DFT results

Ge substituting for Cu in infinite-layer SrCuO2 (P4/mmm) (1 in 8) was studied in DFT (r2SCAN) (remark: doubtful), where its substitution energy E$_{sub}$ equals -1.2 eV.